{"compound": "ZrB2 on 3C-SiC(001)", "method": "DFT-r2SCAN", "interfacial energy γ [J m⁻²]": 3.00}